DFT results

gas-phase reaction SeMe2 + H2O → SeMe(OH) + CH4; transition-state theory on PBE0-D3(BJ) (remark: not checked against measurements; the barrier from the reactants' complex may be much higher); base-10 logarithm of the per-molecule reaction rate in s⁻¹ at 200 °C and p(co-reactant) = 100 Pa: -34.2; base-10 logarithm of the per-molecule reaction rate in s⁻¹ at 300 °C and p(co-reactant) = 100 Pa: -27.7; base-10 logarithm of the per-molecule reaction rate in s⁻¹ at 400 °C and p(co-reactant) = 100 Pa: -23.0
the gas-phase reaction CrCp2 + H2O → CrCp(OH) + CpH; transition-state theory on ωB97M(2)//PBE0-D3(BJ) (remark: not checked against measurements; a ground state's spin is unsure; the products need a change of spin; the barrier from the reactants' complex may be much higher); base-10 logarithm of the per-molecule reaction rate in s⁻¹ at 200 °C and p(co-reactant) = 100 Pa: -14.8; base-10 logarithm of the per-molecule reaction rate in s⁻¹ at 300 °C and p(co-reactant) = 100 Pa: -11.7; base-10 logarithm of the per-molecule reaction rate in s⁻¹ at 400 °C and p(co-reactant) = 100 Pa: -9.6
gas-phase reaction InMe2(OiPr) + H2O → InMe(OH)(OiPr) + CH4; transition-state theory on CCSD(T)//PBE0-D3(BJ) (remark: not checked against measurements; the barrier from the reactants' complex may be much higher); base-10 logarithm of the per-molecule reaction rate in s⁻¹ at 200 °C and p(co-reactant) = 100 Pa: -5.2; base-10 logarithm of the per-molecule reaction rate in s⁻¹ at 300 °C and p(co-reactant) = 100 Pa: -3.9; base-10 logarithm of the per-molecule reaction rate in s⁻¹ at 400 °C and p(co-reactant) = 100 Pa: -3.0
gas-phase reaction TiCp2Cl2 + HF → TiCp2FCl + HCl; transition-state theory on PBE0-D3(BJ) (remark: not checked against measurements; the barrier from the reactants' complex may be much higher); base-10 logarithm of the per-molecule reaction rate in s⁻¹ at 200 °C and p(co-reactant) = 100 Pa: -2.7; base-10 logarithm of the per-molecule reaction rate in s⁻¹ at 300 °C and p(co-reactant) = 100 Pa: -1.8; base-10 logarithm of the per-molecule reaction rate in s⁻¹ at 400 °C and p(co-reactant) = 100 Pa: -1.1
gas-phase reaction AsH2(tBu) + H2O → AsH2(OH) + isobutane; transition-state theory on PBE0-D3(BJ) (remark: not checked against measurements; the barrier from the reactants' complex may be much higher); base-10 logarithm of the per-molecule reaction rate in s⁻¹ at 200 °C and p(co-reactant) = 100 Pa: -25.2; base-10 logarithm of the per-molecule reaction rate in s⁻¹ at 300 °C and p(co-reactant) = 100 Pa: -20.3; base-10 logarithm of the per-molecule reaction rate in s⁻¹ at 400 °C and p(co-reactant) = 100 Pa: -16.9
gas-phase reaction IrCl(CO)2 + H2 → IrH(CO)2 + HCl; transition-state theory on CCSD(T)//PBE0-D3(BJ) (remark: not checked against measurements; the saddle lies below the separated products; oxidative addition wasn't searched); base-10 logarithm of the per-molecule reaction rate in s⁻¹ at 200 °C and p(co-reactant) = 100 Pa: -2.7; base-10 logarithm of the per-molecule reaction rate in s⁻¹ at 300 °C and p(co-reactant) = 100 Pa: -0.8; base-10 logarithm of the per-molecule reaction rate in s⁻¹ at 400 °C and p(co-reactant) = 100 Pa: 0.6
the gas-phase reaction GeBr4 + HF → GeFBr3 + HBr; transition-state theory on PBE0-D3(BJ) (remark: not checked against measurements; the barrier from the reactants' complex may be much higher); base-10 logarithm of the per-molecule reaction rate in s⁻¹ at 200 °C and p(co-reactant) = 100 Pa: -9.3; base-10 logarithm of the per-molecule reaction rate in s⁻¹ at 300 °C and p(co-reactant) = 100 Pa: -7.1; base-10 logarithm of the per-molecule reaction rate in s⁻¹ at 400 °C and p(co-reactant) = 100 Pa: -5.5
gas-phase reaction InCp + NH3 → In(NH2) + CpH; transition-state theory on ωB97M(2)//PBE0-D3(BJ) (remark: not checked against measurements; the saddle lies below the separated products; the barrier from the reactants' complex may be much higher); base-10 logarithm of the per-molecule reaction rate in s⁻¹ at 200 °C and p(co-reactant) = 100 Pa: -10.1; base-10 logarithm of the per-molecule reaction rate in s⁻¹ at 300 °C and p(co-reactant) = 100 Pa: -7.8; base-10 logarithm of the per-molecule reaction rate in s⁻¹ at 400 °C and p(co-reactant) = 100 Pa: -6.2